KHSiO3 (Cmce) by DD-r²SCANH => Eg^dir − Eg (DD-r2SCANH) 0.10 eV